DFT results

When substitutional cerium on the barium site (Ce_Ba) in cubic BaO3Sn (1 in every 8 substituted) is calculated with PET-OMat-S (machine-learned potential), the substitutional energy is -0.59 eV.
When the (010) facet of Cd4Se2Te3Zn (Imm2) (8.8-Å-thick slab) is calculated with sX-LDA, the electron affinity χ is 4.15 eV.